DFT results

Compound	Space group	Functional	Theoretical electronic band gap [eV]
La3O12TaV2	C2/c	hybrid DFT (HSE06)	4.80